Simulation summary

Task: estimate the r²SCAN result for Al1 Fe1 (space group Pm-3m, No. 221) (under uniaxial tension along [110], all other stress components relaxed) (remark: a lower, probably false magnetic state was set aside; run without spin, though a magnetic state lies lower at the highest stress; past the first instability in r2SCAN).
Answer: transverse strain perpendicular to the loading direction and to [001] at 22.5% tensile strain -0.1 %, transverse strain perpendicular to the loading direction and to [001] at 25% tensile strain -0.1 %, transverse strain perpendicular to the loading direction and to [001] at 27.5% tensile strain -0.2 %, transverse strain perpendicular to the loading direction and to [001] at 30% tensile strain -0.2 % and transverse strain perpendicular to the loading direction and to [001] at 32.5% tensile strain -0.2 %

Task: estimate the PW6B95-D3(BJ)//ωB97X-D3(BJ) result for the reactant complex of the gas-phase abstraction Al(CH3CH(CH3)O)(CH3)2 + H → Al(CH3CH(CH2)O)(CH3)2 + H2 (calculated as a doublet) (remark: not checked against measurements).
Answer: H − H(separated reactants) at 298 K -36.2 kJ/mol